Computed values

reaction of B(CH3)2(OCH3) with CH3OH to form B(CH3)(OCH3)2 and CH4 in the gas phase by transition-state theory with Eckart tunneling on CCSD(T)//ωB97X-D3(BJ) (remark: the same calculation in ωB97M-V missed its lab check on rates) -> log10 rate constant (cm3 molecule-1 s-1, 100 °C, high-P limit) -31.6, log10 rate constant (cm3 molecule-1 s-1, 200 °C, high-P limit) -28.2, log10 rate constant (cm3 molecule-1 s-1, 300 °C, high-P limit) -25.9, log10 rate constant (cm3 molecule-1 s-1, 400 °C, high-P limit) -24.2
amorphous Ga2O3 (a-Ga2O3), O atom (bonded to 3 Ga at 1.86 to 1.90 Å), defect-free, quenched sample 5 by HSE06 on r²SCAN geometries (remark: such values missed their lab check; a learned potential made the glass) -> NQCC C_Q for ¹⁷O 6.99 MHz
fluorinated anatase TiO2(001), with 4.7 terminal F per nm², recoil ejection of Ti from the surface, kick along the outward normal to the Ti atom, which has 5 Ti-O bonds to the surface and lies 1.67 Å below the highest atom, 1.28 nm² cell at 0 K by RPBE on r²SCAN geometries (remark: not checked against measurements; the free atom's calculated spin isn't the real one's) -> rigid dissociation energy for loss of neutral Ti (no atoms relaxed) 20.31 eV
interstitial Ru in amorphous TeO2, charge +1, Fermi level at mid-gap, mean over cells' lowest sites by DD-PBE0 on r²SCAN geometries (remark: not checked against measurements; a learned potential made the glass) -> solution energy referenced to the isolated Ru atom -4.77 eV
reaction of HfFI3 with HI to form HfI4 and HF in the gas phase by transition-state theory with Eckart tunneling on ωB97M-V//ωB97X-D3(BJ) (remark: this method missed its lab check on rates) -> high-pressure-limit log₁₀(reaction efficiency per collision) at 100 °C -11.2, high-pressure-limit log₁₀(reaction efficiency per collision) at 200 °C -9.8, high-pressure-limit log₁₀(reaction efficiency per collision) at 300 °C -8.8, high-pressure-limit log₁₀(reaction efficiency per collision) at 400 °C -8.2
bare Mo(110) slab, C atom (bonded to 3 H and Hf, and to 3 Mo of the surface) of intact adsorbed Hf(MeCp)2Me(OMe), coverage 0.65 per nm² by RPBE ΔSCF on r²SCAN+rVV10 geometries (remark: its lab check passed, but had no case like this; partly dissociated, with a bond stretched by over 18%; at best metastable, as a reacted form is lower) -> C 1s binding energy (referenced to the Fermi level, calibrated to one measured line) 284.95 eV
(111)-oriented Si slab with one Si-H bond per top atom, to which 3.5 HF per nm² is then added, recoil ejection of H from the surface, kick along the outward normal to the H atom, which has 1 H-Si bond to the surface and is outermost, 1.15 nm² cell at 0 K by r²SCAN+rVV10 on r²SCAN geometries (remark: the same calculation in r2SCAN missed its lab check on differences between elements' cohesive energies) -> rigid dissociation energy for loss of neutral H (no atoms relaxed) 3.87 eV
bulk InSb (F-43m) in which 6.25% of the indium sites are occupied by carbon (impurity density 9.0×10²⁰ cm⁻³), periodic array of neutral dopants, at the undoped r2SCAN+rVV10 lattice, no spin-orbit coupling by LAK on r²SCAN geometries (remark: not checked against measurements; its carriers are neither clearly free nor bound) -> shift of the valence band maximum on doping, referenced to the host atomic cores -0.061 eV, spectral weight PKm(k) of the valence band edge state 89 %, C contribution to the valence band maximum 1.0 %, difference in valence band edge energy between spin channels (minority minus majority) 0.013 eV
Ga3AlP4 in P-43m, Na_{Ga} defect, an ordered alloy, with the pure elements as reservoirs by r²SCAN with HSE06 band edges (remark: not checked against measurements) -> defect formation energy with EF halfway between the VBM and CBM 2.46 eV, defect charge state q (EF at midgap) -2 e
Sb2Te3 (antimony telluride), struck Te lattice atom, tetradymite structure, bonded to 6 Sb, 140-atom cell at 0 K, at r2SCAN+rVV10's lattice, kicked along [0.07 -1 0.93 0.13], 47° from pointing at a bonded neighbour, on a line that passes 1.9 Å from the Te atom 4.0 Å ahead, one trajectory after a recoil of 13.1 eV by r²SCAN molecular dynamics -> E_kin of the PKA at 7.73 fs 12.85 eV, E_kin of the PKA at 10.28 fs 12.66 eV, E_kin of the PKA at 15.45 fs 12.10 eV, E_kin of the PKA at 23.46 fs 10.86 eV, E_kin of the PKA at 35.01 fs 8.70 eV, E_kin of the PKA at 51.55 fs 6.35 eV
V_N near the interfaces of Si3N4 on polar-terminated GaN, 3.7 Å into the amorphous Si3N4 from interface 2, the N face, (000-1), of GaN against Si3N4, at a site bonded to 3 Si, Fermi level at the VBM of GaN, against N2 molecules by HSE06 hybrid DFT (remark: one site in one model; includes a wider rearrangement of the stack; the carrier is trapped on other atoms nearby; not converged with the cell's size; not checked against measurements) -> E_form(q = 0) 1.53 eV
SiH2I2* → SiHI2* + H* on the Si-terminated TaSi2(10-12) surface with 7.9 CH3O/nm² preadsorbed, 1.53 nm² cell by RPBE//rev-vdW-DF2 (remark: the surface itself rearranges; the layer rearranges into a lower form than its reference; an adsorbed state may be short-lived; it may split as it lands; the layer has a lower arrangement that the search missed; counts from the reactant's rearranged layer; the top may be too high, as its layer is in a higher form than the reactant's; the search may have missed a lower arrangement of the layer; may include a further rebuilding of the surface; the reactant is unbound in this method, so this means little) -> activation energy from the adsorbed reactant 2.74 eV
extra Au atom in FSG dielectric (SiOF) (7% F), charge 0, mean over cells by r2SCAN meta-GGA (remark: not checked against measurements; the glass is a bond-switching model) -> barrier to diffuse 10 Å from its lowest-energy site 0.76 eV
the gas-phase protolysis Ir(EtCp)(CO)2 + N2H4 → Ir(NH2NH)(CO)2 + EtCpH, EtCpH: 1-ethylcyclopentadiene by r²SCAN-D4//ωB97X-D3(BJ) (remark: the same calculation in ωB97M-V missed its lab check on activation energies; the saddle lies below the separated products) -> enthalpic barrier at 298 K from infinitely separated reactants along the singlet reaction path 73.3 kJ mol⁻¹
bare Pt(111), C atom (bonded to H, 2 C and Hf; one of 5 alike) of intact adsorbed HfCp(NMe2)3, coverage 0.94 per nm² by r²SCAN ΔSCF on r²SCAN+rVV10 geometries (remark: not checked against measurements; the hole is probably overscreened in this small cell; a charge-transfer final state, so the main line may lie higher) -> core-level C 1s binding-energy shift (relative to C bonded to H, 2 C and Hf in gaseous HfCp(NMe2)3, after adding the adsorbate-free surface's work function) 1.01 eV, final-state (screening) part of the C 1s shift (relative to C bonded to H, 2 C and Hf in gaseous HfCp(NMe2)3, after adding the adsorbate-free surface's work function) -1.56 eV
Ru(0001) covered by a quarter monolayer of hcp-hollow O in a (2×2) structure, band of the Ti-Cl stretch of Cl bonded to Ti (one mode per cell) at the reacting site after the step TiCl4 → TiCl3* + Cl*, 1.0 nm² cell by r²SCAN+rVV10 (remark: such values missed their lab check in r2SCAN+rVV10; the product may have lower forms) -> ν̃_harm 441 cm⁻¹
the aqueous cleavage of the Si-Si bond of Si(OH)-Si across the dimer of a nine-atom cage cut from Si(100) and capped with H (a cluster model of silicon) by F⁻, 3 further explicit waters, etchant at 1 mol/L, associative path by LC-ωPBE-D3(BJ)/SMD//B3LYP-D4 (remark: this method missed its lab check) -> ΔG of TS1 for Si-F bond formation at 25 °C with respect to the separate reactants 50.8 kJ mol⁻¹
the reaction (CH3)2NNH2* → CH3N(CH2)NH2* + H* on Rh(111) precovered with 9.9 CO per nm², 1.01 nm² cell by r²SCAN+rVV10//rev-vdW-DF2 (remark: the same calculation in rev-vdW-DF2 missed its lab check on clean surfaces' barriers; the layer rearranges into a higher form than its reference, and a lower one may exist; any barrier to entering the layer is left out; the slab's lower magnetic state isn't used) -> transition-state level on the energy profile, with the gas-phase reactant as zero -1.29 eV
hydroxylated α-Al2O3(0001) termination with 15.3 μ-OH/nm², C atom (in a molecule with no bond to the surface; bonded to O and Co; one of 6 alike) of intact adsorbed dicobalt hexacarbonyl tert-butylacetylene, coverage 0.73 per nm² by PBEsol ΔSCF on r²SCAN+rVV10 geometries (remark: not checked against measurements; less sure, as electrons probably drifted into a level that the hole pulls down) -> core-level C 1s binding-energy shift (relative to C bonded to O and Co in gaseous CCTBA, a mean over 6 such atoms) -0.96 eV
gaseous SrMe, name: methylstrontium by binary-encounter-Bethe (BEB) theory on G0W0 levels//ωB97X-D3(BJ) (remark: not checked against measurements) -> incident electron energy at maximum ionization cross section 42 eV
hydroxylated (0001) face of La2O3 in the hexagonal phase with an areal density of 10.0 OH per nm², band of the O-H stretch of weakly hydrogen-bonded OH bonded to three La (the higher in wavenumber of 2 such; one mode per cell), 1.2 nm² cell by r²SCAN+rVV10 (remark: not checked against measurements; one of several forms of this termination) -> infrared intensity I⊥ (per cell, field perpendicular to the surface plane) 6.1 km/mol
TiC (titanium carbide) in Fm-3m, He bound to the C vacancy, He next to 6 Ti and 12 C by r2SCAN meta-GGA (remark: rough, from a coarse k-mesh) -> trace of the relaxation volume tensor 4.1 Å3
w-aluminum nitride, Tc_{Al} defect, charge -2, spin 2, about Cs symmetry, nucleus: Al with 4 N at 1.82 to 1.91 Å, 3.01 Å from the atom with the most spin, mean of 2 alike by r²SCAN on HSE06 geometries (remark: the isotropic part lacks core polarization) -> ²⁷Al Fermi contact coupling A_iso 3.54 MHz, b(²⁷Al) = (A∥ − A_iso)/2 0.45 MHz
bare wurtzite ZnO(10-10), reaction SiH2Cl2 → SiH2Cl* + Cl* (dissociative adsorption), 1.34 nm² cell by r²SCAN+rVV10 (remark: the path is probably at a poor site) -> length of the new silicon–oxygen bond in the reaction product 1.64 angstrom, length of the new chlorine–zinc bond in the reaction product 2.29 angstrom